Simulation summary

Within PBEsol, Rh3AuAl4 (P4/mmm) is found to have a bulk modulus B0 of 188 GPa.
Ba5SnS6 (C2/m) was studied in PBEsol, where its bulk modulus B0 equals 48 GPa.